According to optB88-vdW//rev-vdW-DF2, EtCp adsorbed on Rh(100) (remark: the same calculation in rev-vdW-DF2 missed its lab check) has an energy of formation from CH₄(g) and H₂(g) of 4.24 eV.